DFT results

Crystal & Space group & Case & Method & Remark & Result \\
\hline
ScCu2 & I4/mmm & r2SCAN structure & HSE06 + Boltzmann transport with a constant relaxation time & the same calculation in r2SCAN missed its lab check on Hall coefficients for a constant mean free path & initial slope dρ_H/dB of the ordinary Hall resistivity for B ∥ a at 295 K (negative if electron-like) -2.67 ×10⁻¹⁰ m³/C; ordinary Hall coefficient R0 in the low-field limit (T = 295 K, H ∥ c, negative for electrons) 1.17 ×10⁻¹⁰ m³/C; directional mean of the ordinary Hall coefficient for ωcτ ≪ 1 at 295 K (RH < 0 for electrons) -1.39 ×10⁻¹⁰ m³/C \\
tetragonal AlHf2 & No. 140 & r2SCAN-relaxed structure & r2SCAN + Boltzmann transport with a constant relaxation time & this method missed its lab check on Hall coefficients for a constant mean free path; so anisotropic that a polycrystal's value can lie far from the mean & initial slope dρ_H/dB of the ordinary Hall resistivity for B ∥ a at 295 K (negative if electron-like) 1.61 ×10⁻¹⁰ m³/C; ordinary Hall coefficient R0 in the low-field limit (T = 295 K, H ∥ c, negative for electrons) 6.65 ×10⁻¹⁰ m³/C; directional mean of the ordinary Hall coefficient for ωcτ ≪ 1 at 295 K (RH < 0 for electrons) 3.29 ×10⁻¹⁰ m³/C \\
orthorhombic NiSnY & No. 62 & after r2SCAN structural relaxation, unit cell with b < a < c & r2SCAN with spin–orbit coupling + Boltzmann transport with a constant relaxation time & the same calculation in r2SCAN missed its lab check on Hall coefficients for a constant mean free path; so anisotropic that a polycrystal's value can lie far from the mean & initial slope dρ_H/dB of the ordinary Hall resistivity for B ∥ a at 295 K (negative if electron-like) 7.46 ×10⁻¹⁰ m³/C; ordinary Hall coefficient R0 at 295 K in a weak field parallel to b (negative for electron-like carriers) -0.010 ×10⁻¹⁰ m³/C; ordinary Hall coefficient R0 in the low-field limit (T = 295 K, H ∥ c, negative for electrons) 4.07 ×10⁻¹⁰ m³/C; directional mean of the ordinary Hall coefficient for ωcτ ≪ 1 at 295 K (RH < 0 for electrons) 3.84 ×10⁻¹⁰ m³/C \\
TaRhP & Pnma & r2SCAN structure, axes b < a < c & LAK + Boltzmann transport with a constant mean free path & the same calculation in r2SCAN missed its lab check & initial slope dρ_H/dB of the ordinary Hall resistivity for B ∥ a at 295 K (negative if electron-like) -0.220 ×10⁻¹⁰ m³/C; ordinary Hall coefficient R0 at 295 K in a weak field parallel to b (negative for electron-like carriers) -5.25 ×10⁻¹⁰ m³/C; ordinary Hall coefficient R0 in the low-field limit (T = 295 K, H ∥ c, negative for electrons) -3.82 ×10⁻¹⁰ m³/C; directional mean of the ordinary Hall coefficient for ωcτ ≪ 1 at 295 K (RH < 0 for electrons) -3.10 ×10⁻¹⁰ m³/C \\
TaB & Cmcm & r2SCAN structure, axes c < a < b & LAK + Boltzmann transport with a constant mean free path & the same calculation in r2SCAN missed its lab check & initial slope dρ_H/dB of the ordinary Hall resistivity for B ∥ a at 295 K (negative if electron-like) -5.80 ×10⁻¹⁰ m³/C; ordinary Hall coefficient R0 at 295 K in a weak field parallel to b (negative for electron-like carriers) -4.41 ×10⁻¹⁰ m³/C; ordinary Hall coefficient R0 in the low-field limit (T = 295 K, H ∥ c, negative for electrons) -9.18 ×10⁻¹⁰ m³/C; directional mean of the ordinary Hall coefficient for ωcτ ≪ 1 at 295 K (RH < 0 for electrons) -6.46 ×10⁻¹⁰ m³/C \\
tetragonal Ni11Zr9 & No. 87 & r2SCAN-relaxed structure & LAK + Boltzmann transport with a constant relaxation time & the same calculation in r2SCAN missed its lab check on Hall coefficients for a constant mean free path & initial slope dρ_H/dB of the ordinary Hall resistivity for B ∥ a at 295 K (negative if electron-like) 2.23 ×10⁻¹⁰ m³/C; ordinary Hall coefficient R0 in the low-field limit (T = 295 K, H ∥ c, negative for electrons) 9.21 ×10⁻¹⁰ m³/C; directional mean of the ordinary Hall coefficient for ωcτ ≪ 1 at 295 K (RH < 0 for electrons) 4.55 ×10⁻¹⁰ m³/C \\
Sc2MgGa2 & P4/mbm & r2SCAN structure & r2SCAN + Boltzmann transport with a constant mean free path & this method missed its lab check; the bands' parts of the mean Hall coefficient nearly cancel, so unequal scattering could change even its sign & initial slope dρ_H/dB of the ordinary Hall resistivity for B ∥ a at 295 K (negative if electron-like) 2.80 ×10⁻¹⁰ m³/C; ordinary Hall coefficient R0 in the low-field limit (T = 295 K, H ∥ c, negative for electrons) -5.37 ×10⁻¹⁰ m³/C; directional mean of the ordinary Hall coefficient for ωcτ ≪ 1 at 295 K (RH < 0 for electrons) 0.077 ×10⁻¹⁰ m³/C \\
orthorhombic B4Ta3 & No. 71 & c > b > a & r2SCAN + Boltzmann transport with electron-phonon scattering & this method missed its lab check on Hall coefficients for a constant mean free path & initial slope dρ_H/dB of the ordinary Hall resistivity for B ∥ a at 295 K (negative if electron-like) -2.94 ×10⁻¹⁰ m³/C; ordinary Hall coefficient R0 at 295 K in a weak field parallel to b (negative for electron-like carriers) -0.205 ×10⁻¹⁰ m³/C; ordinary Hall coefficient R0 in the low-field limit (T = 295 K, H ∥ c, negative for electrons) -1.13 ×10⁻¹⁰ m³/C; directional mean of the ordinary Hall coefficient for ωcτ ≪ 1 at 295 K (RH < 0 for electrons) -1.43 ×10⁻¹⁰ m³/C; lattice-scattering-limited Hall mobility at 295 K based on averages over directions 15 cm2/V·s \\
rhombohedral AgMo6Se8 & No. 148 & r2SCAN-relaxed structure & LAK + Boltzmann transport with a constant relaxation time & the same calculation in r2SCAN missed its lab check on Hall coefficients for a constant mean free path & initial slope dρ_H/dB of the ordinary Hall resistivity for B ∥ a at 295 K (negative if electron-like) -5.04 ×10⁻¹⁰ m³/C; ordinary Hall coefficient R0 in the low-field limit (T = 295 K, H ∥ c, negative for electrons) -3.58 ×10⁻¹⁰ m³/C; directional mean of the ordinary Hall coefficient for ωcτ ≪ 1 at 295 K (RH < 0 for electrons) -4.55 ×10⁻¹⁰ m³/C \\
monoclinic Cu8Rb3S6 & No. 12 & r2SCAN-optimized geometry with lattice parameters b < c < a & LAK + Boltzmann transport with a constant mean free path & the same calculation in r2SCAN missed its lab check; so anisotropic that a polycrystal's value can lie far from the mean & directional mean of the ordinary Hall coefficient for ωcτ ≪ 1 at 295 K (RH < 0 for electrons) -3.14 ×10⁻¹⁰ m³/C \\
K2Au3 & Immm & r2SCAN structure, axes a < b < c & r2SCAN + Boltzmann transport with a constant relaxation time & this method missed its lab check on Hall coefficients for a constant mean free path; a component's sign depends on the scattering that is assumed; so anisotropic that a polycrystal's value can lie far from the mean & initial slope dρ_H/dB of the ordinary Hall resistivity for B ∥ a at 295 K (negative if electron-like) -3.64 ×10⁻¹⁰ m³/C; ordinary Hall coefficient R0 at 295 K in a weak field parallel to b (negative for electron-like carriers) -4.47 ×10⁻¹⁰ m³/C; ordinary Hall coefficient R0 in the low-field limit (T = 295 K, H ∥ c, negative for electrons) -0.055 ×10⁻¹⁰ m³/C; directional mean of the ordinary Hall coefficient for ωcτ ≪ 1 at 295 K (RH < 0 for electrons) -2.72 ×10⁻¹⁰ m³/C \\
orthorhombic CaInRh & No. 62 & after r2SCAN structural relaxation, unit cell with b < a < c & r2SCAN with spin–orbit coupling + Boltzmann transport with a constant mean free path & the same calculation in r2SCAN missed its lab check; a component's sign depends on the scattering that is assumed & initial slope dρ_H/dB of the ordinary Hall resistivity for B ∥ a at 295 K (negative if electron-like) -1.36 ×10⁻¹⁰ m³/C; ordinary Hall coefficient R0 at 295 K in a weak field parallel to b (negative for electron-like carriers) -6.40 ×10⁻¹⁰ m³/C; ordinary Hall coefficient R0 in the low-field limit (T = 295 K, H ∥ c, negative for electrons) -1.36 ×10⁻¹⁰ m³/C; directional mean of the ordinary Hall coefficient for ωcτ ≪ 1 at 295 K (RH < 0 for electrons) -3.04 ×10⁻¹⁰ m³/C \\